Calculated properties

Formula, Case, Method, Remark, Result
(101) surface of α-cristobalite SiO₂ with a single-silanol density of 4.9 nm⁻², "C atom (in a molecule with no bond to the surface; bonded to 3 H and C) of intact adsorbed MeCHO, coverage 0.61 × 10¹⁴ cm⁻²", r2SCAN on r2SCAN+rVV10 geometries, "at best metastable, as a reacted form is lower", "net Bader charge of the carbon atom in the ground state -0.01 e; C Bader charge (core-hole state, incl. hole charge) -1.13 e; change in adsorbate Bader electron population from the ground state to the core-hole state (overestimates electron transfer) 0.07"
bare Ru(0001) surface, "C atom (in C6H14NSi; bonded to H, N and 2 C; one of 2 alike) of reacted SiH3(NiPr2) (split into C6H14NSi (on Ru) and 3 × H (on Ru)), coverage 0.99 × 10¹⁴ cm⁻²", r2SCAN on r2SCAN+rVV10 geometries, "other products may be lower; the hole is probably overscreened in this small cell; a charge-transfer final state, so the main line may lie higher", "C Bader charge (core-hole state, incl. hole charge) -0.71 e; change in adsorbate Bader electron population from the ground state to the core-hole state (overestimates electron transfer) 0.57"